Calculated properties

[r²SCAN] 1L-NbOI2 (NbOI2-type), uniaxially strained by -2% along the halide-bridged axis, chain direction fixed, relaxation started from a polar structure (remark: not checked against measurements): metal-oxygen chain-axis lattice constant = 3.916 Å, lattice parameter along the halide-bridged direction = 7.399 Å, vertical centre-to-centre distance between the highest and lowest atoms = 4.62 Å, dimerization of the metal atoms, long minus short metal–metal separation across the halogen bridges = 1.239 Å, 2D electric polarization in the plane of the sheet = 139 pC/m, cation effective charge over the full polar displacement = 9.4 e